Computed values

Q: What does r2SCAN+D3(BJ)+SOC give for a two-dimensional crystal of MoSSe (No. 160) (1 layer)?
A: The m_e* is 0.48 m₀.

Task: estimate the DFT (r2SCAN) result for ZrTa5Nb4 (No. 123).
Answer: lattice parameter a 3.328 Å, unit-cell parameter c 16.75 Å, density 12.24 g/cm^3, mean nearest-neighbour (NN) spacing 2.856 Å and minimum nearest-neighbour distance 2.802 Å